Task: estimate the r2SCAN+rVV10 with dielectric-dependent hybrid r2SCAN band edges result for Ge(100)/ZnSnP2(100), coincidence cell 2 (remark: this method missed its lab check).
Answer: valence band offset (Ge relative to ZnSnP2) 0.81 eV and conduction band offset (Ge relative to ZnSnP2) -0.36 eV

Q: What does HSE06 with spin–orbit coupling give for the Zn0.875Mg0.125Se0.9375Te0.0625–GaAs0.75P0.125Sb0.125 heterointerface, pseudomorphic on Ge(110)?
A: The valence band offset (Zn0.875Mg0.125Se0.9375Te0.0625 relative to GaAs0.75P0.125Sb0.125) is -1.047 eV, the calculated band gap of Zn0.875Mg0.125Se0.9375Te0.0625 is 2.267 eV and the calculated band gap of GaAs0.75P0.125Sb0.125 is 1.197 eV.

Task: estimate the DFT (r2SCAN) result for crystalline Hf on amorphous HfO2 with 7 O/nm² between them (remark: a learned potential made the glass).
Answer: work function of the metal surface exposed by separating the interface 4.019 eV and work of separation W_sep without relaxation 2.855 J/m2

Task: estimate the DFT (r2SCAN) result for EuSi2 on Si(001), with segregated P.
Answer: interfacial energy 0.94 J/m2

Task: estimate the DFT (r2SCAN) result for a Sc/diamond(111) Schottky junction.
Answer: interfacial energy 1.37 J/m2

Task: estimate the r2SCAN with HSE06 band edges result for ErSi on Cd2SeTe(001) (remark: this method failed a lab check: a barrier's change between two contacts on one III–V crystal; this method failed a lab check: a barrier's change between two nitrides or other such compounds on Si or Ge; 4f levels left out).
Answer: φBn -0.12 eV and φBp 1.21 eV

Q: What does r2SCAN+rVV10 with HSE06 band edges give for Bi4Se3(0001) on top of MgF2(100) (remark: this method failed a lab check: a barrier's change between two metals on one substrate)?
A: The φBn is 2.72 eV and the φBp is 6.91 eV.

Task: estimate the DFT (r2SCAN) result for the interface between a-Si0.6Ti0.4O1.71N0.19 and 4H-SiC (remark: a learned potential made the glass).
Answer: ρ (insulator) 2.499 g cm⁻³ and electronic dielectric constant of the gate insulator 2.990

Task: estimate the r2SCAN with HSE06 band edges result for a NiTc gate on a-SiO2 (remark: a learned potential made the glass; doubtful).
Answer: φBp 4.837 eV

Task: estimate the r2SCAN+rVV10 with HSE06 band edges result for AlInN2(100) [wurtzite (11-20)]/P(010).
Answer: valence band offset (AlInN2 relative to P) -1.29 eV and conduction band offset (AlInN2 relative to P) 0.83 eV

Task: estimate the DFT (r2SCAN) result for substitutional Tl on Ge or Si sites at the Si0.75Ge0.25/Si(001) interface (1.69×10¹⁴/cm²) (remark: the alloy is an ordered stand-in).
Answer: energy of segregation from the silicon interior to the interface -0.12 eV, interface segregation energy with respect to a bulk-like site in Si0.75Ge0.25 0.05 eV and E(impurity in Si0.75Ge0.25) − E(impurity in Si) -0.17 eV

Task: estimate the hybrid DFT (HSE06) result for Ge→Se substitution at the NiGe(212)/Ge(001) junction interface (1.55×10¹⁴/cm²) (remark: the contact is strongly strained; the reference site may not be converged; an idealized interface; the same calculation in r2SCAN failed its lab check).
Answer: energy of segregation from the germanium interior to the interface -1.77 eV, interface segregation energy with respect to a bulk-like site in NiGe -0.69 eV and E(impurity in NiGe) − E(impurity in Ge) -1.08 eV

Task: estimate the r2SCAN+rVV10 result for Fe(110) on VB(111) (CrB structure).
Answer: ideal work of separation (W_sep) 4.85 J/m2, adhesion work (no more than twice the surface energy of the metal) 4.85 J/m2, contact angle (CA) 45 degrees and metal–substrate distance 1.64 Å

Task: estimate the r2SCAN+rVV10 with HSE06 band edges result for Pm-3n Nb3Te(110) on Fm-3m MgO(100) (remark: this method failed a lab check: a barrier's change between two metals on one substrate).
Answer: φBn 2.50 eV and φBp 4.20 eV

Task: estimate the r2SCAN+rVV10 result for Fm-3m NaF(100) on Pmn21 Cu2CdGeS4(110).
Answer: separation work 0.27 J/m2, shortest film–substrate distance 2.31 Å and interface dipole potential -1.15 eV

Q: What does hybrid DFT (HSE06) give for S in place of As at the interface of In0.25Ga0.75As on GaAs(001) (1.56×10¹⁴ per cm²)?
A: The interface segregation energy with respect to a bulk-like site in GaAs is -0.13 eV, the interface segregation energy with respect to a bulk-like site in In0.25Ga0.75As is 0.04 eV and the partitioning energy (bulk In0.25Ga0.75As minus bulk GaAs) is -0.17 eV.